First-principles data

A Hf atom (in C12H27HfO3; bonded to 3 O, and to 2 O of the surface) of the adsorbed product of the step O-H* + Hf(OtBu)4 → O-Hf(OtBu)3* + tBuOH on hydroxyl-covered monoclinic HfO2(-111) with OH densities of 2.3 nm⁻² (terminal) and 2.3 nm⁻² (bridging) (surface coverage 0.76 nm⁻²) was studied in r2SCAN ΔSCF on r2SCAN+rVV10 geometries (remark: its lab check passed, but had no case like this; its calibration, in a metal, may not carry over; the product may have lower forms; less sure for a transition metal in a compound), where its core-level Hf 4f7/2 binding energy (from the vacuum level of the adsorbate-free surface, calibrated to one measured line) equals 21.36 eV.